Calculated properties

At the r2SCAN level, Mn3Pt (P-4m2, tetragonal) shows a (s11 + s12) at T = 0 K of 4.86 1/TPa, an elastic compliance S13 at 0 K of -2.20 1/TPa and an elastic compliance S33 at 0 K of 7.40 1/TPa.